First-principles data

compound, symmetry, system, method, remark, depth of the valence band edge below the water oxidation level at pH 7 with the HSE06 hybrid functional [eV], "min(HER margin, OER margin) at pH = 7 (HSE06, most stable surface) [eV]"
Na2MgSiO4, "Pc, monoclinic", (010) surface plane, "band alignment (HSE06, as a correction to r²SCAN+rVV10)", about 0.4 eV less on a face of like energy, 1.34, 1.34